First-principles data

Formula; Symmetry; Theory; A({100})/A_total from the Wulff construction [%]
BaBe13; P4/mbm; r2SCAN; 0.0